| Crystal | Space group | System | Method | Result |
|---|---|---|---|---|
| IrPd₃ | No. 187 | P = 2 GPa | PBE | DOS at the Fermi level 1.738 states/eV per atom |
| ordered Al₀.₇₅In₀.₂₅ | No. 139 | - | PBEsol | DOS at the Fermi level 0.450 states/eV per atom; Fermi velocity averaged over the Fermi surface 14.11 10⁵ m/s |
| ordered TaTe₁.₅Se₀.₅ | No. 156 | - | optB88-vdW | DOS at the Fermi level 1.046 states/eV per atom |
| Ga2PSb | R3m | on the lattice of In2PSb | PBE | DOS at the Fermi level 0.067 states/eV per atom |